Computed values

monoclinic BaCa$_{2}$C$_{3}$N$_{6}$ (C2/m, No. 12) by LDA => ΔE$_{mix}$ vs. R-3m CaCN$_{2}$ and R-3m BaCN$_{2}$ 11.93 meV per atom